| crystal | space group | system | functional | calculated smallest direct gap [eV] |
|---|---|---|---|---|
| Ge4Zn2O4Br3Cl | P1 | - | HSE06 hybrid DFT | 3.371 |
| MgAl2O4 | R3m | - | DFT (PBEsol) | 4.693 |
| C3ClN | P2_1/m | at 4.5 GPa | rev-vdW-DF2 | 3.000 |
| KNaCeCl6 | Cm | - | DFT (PBEsol) | 1.776 |